DFT results

NOF3 in R3m | HSE06 | calculated direct gap E_g^dir 7.89 eV
CsSn₃BiSb₂ in Pnma | HSE06 | calculated direct gap E_g^dir 0.95 eV | D_calc 5.67 g/cm3 | energy relative to competing phases -1 meV per atom
Cu₂(NH₃)₄SO₄ in I4̄2d | r2SCAN+U | calculated direct gap E_g^dir 3.93 eV
AlMoF6 in P21/c | r2SCAN+U+rVV10 | calculated direct gap E_g^dir 4.95 eV | calculated band-gap energy (incl. SOC) 4.87 eV
TlPF₆ in C2/c | HSE06 | calculated direct gap E_g^dir 7.49 eV | calculated band-gap energy (incl. SOC) 6.75 eV
BaThTe3 in Pnma | r2SCANh | calculated direct gap E_g^dir 1.47 eV | D_calc 6.40 g/cm3 | energy relative to competing phases 8 meV per atom
Th3P4 in I-43d | r²SCAN | calculated direct gap E_g^dir 0.63 eV; vs measured: band gap = 0.43 eV (Th3P4 type)
LiYMgWN₄ in I4̄ | r²SCAN | calculated direct gap E_g^dir 2.80 eV
CaZnSi₇P₂ in P2₁/m | HSE06 | calculated direct gap E_g^dir 0.41 eV | D_calc 2.73 g/cm3
K₂CuVSe₂S₂ in P1̄ | HSE06 | calculated direct gap E_g^dir 2.13 eV
Be₂SnGeP₄ in I4̄ | HSE06 | calculated direct gap E_g^dir 1.83 eV | D_calc 3.73 g/cm3 | energy relative to competing phases 18 meV per atom
CuAuO₃ in Cc | HSE06 | calculated direct gap E_g^dir 1.96 eV